MnPo2 (space group P-3m1, no. 164) / r2SCAN+rVV10 / mean atomic volume: 29 Å^3/atom
delafossite AuAlO2 (space group R-3m, no. 166) / r²SCAN / mean atomic volume: 11 Å^3/atom
TaNbC (space group Pnma, no. 62) / r²SCAN / compression modulus: 257 GPa
TiCoGa4Ge (space group P4/mmm, no. 123) / r²SCAN / shear modulus: 35 GPa / Young's modulus: 96 GPa
Zr9Si7O32 (space group I-42m, no. 121) / r²SCAN / ρ_calc: 4.70 g cm⁻³ / decomposition energy (negative if stable): 54 meV per atom / energy of cohesion: 7.05 eV/atom
Y11CuW12O48 (space group C2/m) / r2SCAN+U (remark: the magnetic order is undecided) / site magnetic moment (max.): 0.44 Bohr magnetons / magnetisation μ_0M: 0.05 T / energy advantage of parallel spin alignment over the best alternative arrangement: 0.0 meV per magnetic atom
Pt3Cu2B (space group Cmcm) / r2SCAN+D4 / mean atomic volume: 12 Å^3/atom
Ti7W6O30 (space group P3) / r²SCAN / formation energy per atom: -2.7 eV/atom